Computed values

[r²SCAN0+SOC] Sr4SbBiO (I4mm): volume per atom = 31.0 Å^3/atom